Computed values

At the HSE06 hybrid DFT level, Ca3PBrCl2 in No. 123 shows an elastic Debye temperature of 354.7 K. At the DFT (PBEsol) level, Ga3BNP3 in No. 8 shows an elastic Debye temperature of 544.3 K. At the PET-OMAD-S (machine-learned potential) level, YScTa2Ir4P4 in Pm shows an elastic Debye temperature of 277.6 K. According to DFT (PBEsol), ZrSeS in Imma has an elastic Debye temperature of 266.8 K.